the reaction CH3OH* → CH3O* + H* on Mo(110) precovered with 10.7 F per nm², 1.12 nm² cell
functional: harmonic transition-state theory on RPBE//rev-vdW-DF2
remark: the layer rearranges into a lower form than its reference; the layer has a lower arrangement that the search missed; the barrier may be too high, as the path starts above the reactants' lowest state; counts from the reactant's rearranged layer; the top may be too high, as its layer is in a higher form than the reactant's
log10 of the forward rate constant in s⁻¹ at 200 °C: 5.5
log10 of the forward rate constant in s⁻¹ at 300 °C: 6.8
log10 of the forward rate constant in s⁻¹ at 400 °C: 7.8

the reaction CHCHCCHCHC* → CCHCHCCHC* + H* on Ru(10-11)
functional: harmonic transition-state theory on optB88-vdW//rev-vdW-DF2
remark: the same calculation in rev-vdW-DF2 missed its lab check on barriers
log10 of the forward rate constant in s⁻¹ at 200 °C: 9.0
log10 of the forward rate constant in s⁻¹ at 300 °C: 9.8
log10 of the forward rate constant in s⁻¹ at 400 °C: 10.3
log10 of the backward rate constant in site⁻¹ s⁻¹ at 300 °C and unit coverages: 5.0